DFT results

La5Ag2Zn (I4/mcm), neutral La-on-Ag antisite, 32-atom cell, from the pure elements / r2SCAN meta-GGA / formation energy 0.7 eV